deposition of ruthenium on Ru(0001) by thermal ALD cycles of Ru(p-cymene)(C(CH2)3)/HCHO, doses: 10 Pa for 2 s then 100 Pa for 10 s, with 5 s purges, cymene: p-cymene, tmm: trimethylenemethane / a mean-field microkinetic model on r2SCAN+rVV10//rev-vdW-DF2 (worse than guessing on published processes) (remark: this model missed its lab check; the model has no sink for the precursor's carbon, so any that stays limits growth; no growth of Ru, with solid C favoured; that may be false, as this functional puts deposition too far uphill; not yet steady) / net growth per cycle (GPC) of Ru at 200 °C 0.0076 atoms/nm²